Computed values

Q: What does r²SCAN give for an In atom (bonded to 5 O; 2.60 Å from the defect) at an O vacancy holding two H (charge 0; as two H on metals; the missing O was bonded to 2 Ga and 2 Zn; nearest metals Ga at 1.8 Å, Zn at 2.1 Å, Ga at 2.7 Å, Zn at 2.7 Å and Zn at 3.6 Å) in low-density a-InGaZnO4 (ρ = 5.24 g/cm³) (remark: not checked against measurements; a learned potential made the glass; includes a lasting rearrangement of the glass; with the core hole its sign may differ)?
A: The initial-state ΔBE(In 1s) vs. the In mean in the defect-free film is -0.17 eV and the In 1s binding energy shift without final-state effects, relative to the same atom in the absence of the defect is -0.27 eV.